Simulation summary

hexagonal tantalum nitride TaN (P-62m), Co on the N site (Co_N), rich limits set by the pure elements or spontaneous vacancies, ignoring other compounds / RPBE on r²SCAN geometries (remark: not checked against measurements; may not be converged with the cell's size) / Co impurity formation energy in the Ta-rich limit, referenced to bulk Co: 3.63 eV / Co impurity formation energy in the N-rich limit, referenced to bulk Co: 5.60 eV